Calculated properties

dinickel silicide (Ni2Si) (No. 62), free-standing 0.74 nm thick (100) film, 18 atomic planes, both surfaces truncated at the Ni plane 0.63 Å above the next Ni plane
functional: r2SCAN
relaxed d_1,2 (top layer = 1): 0.620 Å
relaxed d_2,3 (top layer = 1): 0.049 Å
relaxed interlayer spacing d_3,4 (layers numbered from the top, negative as they have exchanged places): -0.042 Å

osmium monosilicide (OsSi) (No. 221), free-standing 1.78 nm thick (111) film, 21 atomic planes, top and bottom surfaces terminated by silicon
functional: r2SCAN
relaxed d_1,2 (top layer = 1): 0.850 Å
relaxed d_2,3 (top layer = 1): 0.603 Å
relaxed d_3,4 (top layer = 1): 1.065 Å

Cu2Al3 (No. 164), free-standing 0.61 nm thick (11-20) film, thickness of 3 atomic planes
functional: r2SCAN
relaxed d_1,2 (top layer = 1): 2.084 Å
relaxed d_2,3 (top layer = 1): 2.084 Å